HSE06 hybrid DFT gives a Hf atom (bonded to 7 O at 2.03 to 2.24 Å; 6.3 Å into the orthorhombic HfO2 from the interface) in a stack of orthorhombic HfO₂(100)/amorphous SiO₂ stack (remark: one small model of the interface) a ground-state Hf partial charge from intrinsic atomic orbitals of 1.56 e. HSE06 hybrid DFT gives a Hf atom (bonded to 5 O at 1.91 to 2.13 Å; 2.5 Å from the defect's centre; 0.5 Å into the amorphous HfO2 from the interface) at an O vacancy (charge +2; 1.9 Å into the amorphous Al2O3 from the interface) in a stack of amorphous Al₂O₃ with an amorphous HfO₂ overlayer (remark: one small model of the interface; includes a wider rearrangement of the stack) a ground-state Hf partial charge from intrinsic atomic orbitals of 1.59 e. HSE06 hybrid DFT predicts that a Hf atom (bonded to 6 O at 2.01 to 2.20 Å; 5.0 Å into the amorphous HfO2 from the SiO2/HfO2 interface nearest the channel's upper face) in a stack of HfO₂/SiO₂ (IL)/Si(110) (remark: one small model of the interface) has a ground-state Hf partial charge from intrinsic atomic orbitals of 1.56 e. HSE06 hybrid DFT predicts that a Hf atom (bonded to 5 O at 1.99 to 2.25 Å and 1 N at 2.25 Å; bonded to the added N; 0.6 Å into the amorphous HfO2 from the interface) at an O vacancy with added NH (charge 0; 1.0 Å into the amorphous In2O3 from the interface) in a stack of amorphous In₂O₃ with an amorphous HfO₂ overlayer (remark: one small model of the interface) has a ground-state Hf partial charge from intrinsic atomic orbitals of 1.63 e. HSE06 on HSE06+D3(BJ) geometries predicts that a Hf atom (bonded to 6 O at 1.98 to 2.32 Å; 4.9 Å into the amorphous HfO2 from the interface) in a stack of a-HfO₂ on monolayer WSe₂ (remark: one small model of the interface) has a ground-state Hf partial charge from intrinsic atomic orbitals of 1.50 e. HSE06 hybrid DFT gives a Hf atom (bonded to 5 O at 2.00 to 2.29 Å and 1 F at 2.12 Å; bonded to the added F; 0.4 Å into the amorphous HfO2 from the interface) at an O vacancy with added F (charge +1; 0.3 Å into the amorphous InGaZn4O7 from the interface) in a stack of amorphous InGaZn₄O₇ with an amorphous HfO₂ overlayer (remark: one small model of the interface) a ground-state Hf partial charge from intrinsic atomic orbitals of 1.54 e. HSE06 hybrid DFT predicts that a Hf atom (bonded to 7 O at 1.96 to 2.67 Å; 6.9 Å into the amorphous HfO2 from the interface) in a stack of HfO₂/Si(001) (remark: one small model of the interface) has a ground-state Hf partial charge from intrinsic atomic orbitals of 1.51 e. HSE06 hybrid DFT gives a Hf atom (bonded to 7 O at 2.05 to 2.27 Å; 2.7 Å from the defect's centre; 4.0 Å into the orthorhombic Hf0.5Zr0.5O2 from the interface) at interstitial H (charge +1; 4.0 Å into the orthorhombic Hf0.5Zr0.5O2 from the interface) in a stack of orthorhombic Hf0.5Zr0.5O2(100) on amorphous SiO2 (remark: one small model of the interface; the alloy is an ordered stand-in) a ground-state Hf partial charge from intrinsic atomic orbitals of 1.53 e. HSE06 on HSE06+D3(BJ) geometries predicts that a Hf atom (bonded to 6 O at 1.98 to 2.28 Å; 2.7 Å from the defect's centre; 2.3 Å into the amorphous HfO2 from the interface) at interstitial H (charge +1; 0.2 Å into the amorphous HfO2 from the interface) in a stack of amorphous HfO2 on monolayer MoS2 (remark: one small model of the interface) has a ground-state Hf partial charge from intrinsic atomic orbitals of 1.59 e.